DFT results

Within PBEsol ΔSCF on r2SCAN+rVV10 geometries, a C atom (bonded to H and 2 C) of intact adsorbed acetylacetone (enol) on OH-terminated amorphous HfO2 (6.7 OH nm⁻²) (coverage 0.84 per nm²) (remark: its lab check passed, but had no case like this; one small patch, and a learned potential made the glass) is found to have a core-level C 1s binding energy (from the vacuum level of the adsorbate-free surface, calibrated to one measured line) of 289.66 eV.
A C atom (in C6H6N; bonded to H and 2 C; one of 5 alike) of the adsorbed product of the step OH* + aniline → NHPh* + H2O on OH-terminated anatase TiO2(001) (4.7 terminal OH nm⁻²) (coverage 0.78 per nm²) was studied in r2SCAN ΔSCF on r2SCAN+rVV10 geometries (remark: the real surface's full reconstruction is left out; the product may have lower forms), where its core-level C 1s binding energy (from the vacuum level of the adsorbate-free surface, calibrated to one measured line) equals 289.25 eV.
Within PBEsol ΔSCF on r2SCAN+rVV10 geometries, a C atom (in C12H30HfN3; bonded to 3 H and C; one of 6 alike) of the adsorbed product of the step O-H* + Hf(NEt2)4 → O-Hf(NEt2)3* + HNEt2 on α-cristobalite SiO2(101) with 4.9 single silanols per nm² (coverage 0.61 per nm²) (remark: its lab check passed, but had no case like this; the product may have lower forms) is found to have a core-level C 1s binding energy (from the vacuum level of the adsorbate-free surface, calibrated to one measured line) of 289.79 eV.
A C atom (in C2H6N; bonded to 3 H and N; C-N 1.47 Å) of the adsorbed product of the step SiMe3(NMe2) → SiMe3* + NMe2* on Ru(0001) with one hcp-bound O atom per four top-layer Ru atoms (2×2 periodicity) (coverage 0.99 per nm²) was studied in PBEsol ΔSCF on r2SCAN+rVV10 geometries (remark: its lab check passed, but had no case like this; the product may have lower forms), where its core-level C 1s binding energy (from the Fermi level, calibrated to one measured line) equals 285.11 eV.
A C atom (bonded to 3 H and C) of intact adsorbed EtOH on hydroxylated wurtzite ZnO(0001), with 5.6 bridging OH per nm² (coverage 0.92 per nm²) was studied in PBEsol ΔSCF on r2SCAN+rVV10 geometries (remark: the slab has an unscreened polarization field; the slab's own field lowers the top's lines by roughly 0.2 eV against the substrate's; at best metastable, as a reacted form is lower; a bond of the surface opens), where its core-level C 1s binding energy (from the vacuum level of the adsorbate-free surface, calibrated to one measured line) equals 288.63 eV.
Within HSE06 ΔSCF on r2SCAN+rVV10 geometries, a C atom (in C10H30N5Ta; bonded to 3 H and N; one of 10 alike) of reacted Ta(NMe2)5 (split into C8H24N4Ta (on Ga and O) and C2H6N (on Ga)) on bare a-InGaZnO4 (coverage 0.86 per nm²) (remark: its lab check passed, but had no case like this; one small patch, and a learned potential made the glass; other products may be lower) is found to have a core-level C 1s binding energy (from the vacuum level of the adsorbate-free surface, calibrated to one measured line) of 291.29 eV.
A C atom (in C10H10Ru; bonded to H and 2 C, and to Si of the surface) of reacted RuCp2 (rearranged) on clean NiSi(010) (Pnma setting, b the shortest axis) (coverage 0.89 per nm²) was studied in r2SCAN ΔSCF on r2SCAN+rVV10 geometries (remark: its lab check passed, but had no case like this; the thin slab distorts; the surface is metastable, as it has a lower form; other products may be lower), where its core-level C 1s binding energy (from the Fermi level, calibrated to one measured line) equals 284.46 eV.
A C atom (bonded to H and 2 C, and to Ir of the surface; one of 2 alike) of intact adsorbed MgCp2 on bare Ir(111) (coverage 0.98 per nm²) was studied in r2SCAN ΔSCF on r2SCAN+rVV10 geometries (remark: its lab check passed, but had no case like this; partly dissociated, with a bond stretched by over 18%), where its core-level C 1s binding energy (from the Fermi level, calibrated to one measured line) equals 283.94 eV.
Within PBEsol ΔSCF on r2SCAN+rVV10 geometries, a C atom (bonded to 3 H and Pt; 5.5 Å above the adsorbate-free surface's top heavy atom; one of 2 alike) of intact adsorbed Pt(MeCp)Me3 on adsorbate-free CoSi2(111) cut to expose an intact Si-Co-Si sandwich layer (coverage 0.91 per nm²) (remark: its lab check passed, but had no case like this; a charge-transfer final state, so the main line may lie higher) is found to have a core-level C 1s binding energy (from the Fermi level, calibrated to one measured line) of 284.32 eV.
Within PBEsol ΔSCF on r2SCAN+rVV10 geometries, a C atom (in C2H4O; bonded to H, O and C, and to Si of the surface) of reacted MeCHO (inserted into a surface Si-Si bond) on Si(100)-(2×1):Cl with Cl–Si–Si–Cl dimers (coverage 0.85 per nm²) (remark: other products may be lower) is found to have a core-level C 1s binding energy (from the vacuum level of the adsorbate-free surface, calibrated to one measured line) of 290.92 eV.
A C atom (in C2F3O2; bonded to 2 O and C) of the adsorbed product of the step OH* + CF3COOH → O2CCF3* + H2O on hydroxylated m-ZrO2(-111) at a bridging OH coverage of 4.5 nm⁻² (coverage 0.75 per nm²) was studied in HSE06 ΔSCF on r2SCAN+rVV10 geometries (remark: its lab check passed, but had no case like this; the product may have lower forms; less sure, as electrons probably drifted into a level that the hole pulls down), where its core-level C 1s binding energy (from the vacuum level of the adsorbate-free surface, calibrated to one measured line) equals 294.17 eV.
A C atom (bonded to O and Co, and to 2 Ru and Al of the surface; one of 3 alike) of intact adsorbed dicobalt hexacarbonyl tert-butylacetylene on bare, unpassivated (110) RuAl (coverage 1.00 per nm²) was studied in PBEsol ΔSCF on r2SCAN+rVV10 geometries (remark: its lab check passed, but had no case like this; at best metastable, as a reacted form is lower), where its core-level C 1s binding energy (from the Fermi level, calibrated to one measured line) equals 285.52 eV.
Within r2SCAN ΔSCF on r2SCAN+rVV10 geometries, a C atom (bonded to O, and to 4 W of the surface) of intact adsorbed CO on bare W(110) slab (coverage 0.88 per nm²) (remark: its lab check passed, but had no case like this) is found to have a core-level C 1s binding energy (from the Fermi level, calibrated to one measured line) of 284.69 eV.
Within r2SCAN ΔSCF on r2SCAN+rVV10 geometries, a C atom (bonded to H and 2 C) of gaseous (hexafluoroacetylacetonato)(vinyltrimethylsilane)copper (Cu(hfac)(vtms)) (isolated molecule) (remark: its lab check passed, but lacked some of these elements) is found to have a core-level C 1s binding energy (from the vacuum level, calibrated to one measured line) of 290.72 eV, a core-level C 1s binding-energy shift (relative to C bonded to 4 H in gaseous CH4) of -0.12 eV, an initial-state part of the C 1s shift (relative to C bonded to 4 H in gaseous CH4) of 1.39 eV and a final-state (screening) part of the C 1s shift (relative to C bonded to 4 H in gaseous CH4) of -1.51 eV.
Within r2SCAN ΔSCF on r2SCAN+rVV10 geometries, a C atom (bonded to 2 O and C) of intact adsorbed CF3COOH on bare Cu(111) slab (coverage 1.14 per nm²) (remark: its lab check passed, but had no case like this) is found to have a core-level C 1s binding energy (from the Fermi level, calibrated to one measured line) of 287.81 eV.
A C atom (bonded to 2 H and 2 C; 1.9 Å above the adsorbate-free surface's top heavy atom) of intact adsorbed 3-hexyne on Mo(110)-(2×1) with 0.5 ML of O in threefold hollow sites (coverage 0.89 per nm²) was studied in PBEsol ΔSCF on r2SCAN+rVV10 geometries (remark: its lab check passed, but had no case like this; a bond of the surface opens), where its core-level C 1s binding energy (from the Fermi level, calibrated to one measured line) equals 284.40 eV.